GaB5N3P3 (P3m1), at 3 GPa by GFN1-xTB (tight binding) -> mean atomic volume 10 Å³ per atom
cubic AlN (F-43m), (111)-plane biaxial strain: +1% by DFT (PBEsol) -> minimum optical phonon frequency ω_min at the Γ point (imaginary modes negative) 633.1 1/cm